Computed values

crystal  system  method  remark  ⁶⁷Zn quadrupolar coupling constant C_Q [MHz]
amorphous InGaZnO4 generated with a cooling rate of 3 K/ps  Zn atom (bonded to 4 O; 3.41 Å from the defect) at interstitial H (charge -1; as H on metal; nearest metals Ga at 1.6 Å, Zn at 2.0 Å, Ga at 2.7 Å, Ga at 2.8 Å and Zn at 3.0 Å)  HSE06 on r2SCAN geometries  such values missed their lab check; a learned potential made the glass; usually not the lowest form at this charge; the sign means little, as η is near 1  -34.0